Calculated properties

SnCdLi2 (Fm-3m) | PBEsol with spin–orbit coupling | highest phonon energy: 42 meV
L21 Ni2MgSb | PBEsol with spin–orbit coupling | highest phonon energy: 36 meV
Re3N (P-6m2) | r2SCAN meta-GGA | highest phonon energy: 77 meV
Zr3C (R-3m) | r2SCAN meta-GGA | highest phonon energy: 72 meV